Simulation summary

Within HSE06 hybrid DFT, In20YLa11O48 (F222) is found to have an atomic volume of 14.8 A^3/atom. Within r2SCAN+rVV10, NiC4O4 (Pa-3) is found to have an atomic volume of 15.5 A^3/atom. Within HSE06+D3, Bi2Pb2Te5 (P-3m1) is found to have an atomic volume of 32.4 A^3/atom. PdScSi (Pnma) was studied in r2SCAN+rVV10, where its atomic volume equals 16.4 A^3/atom.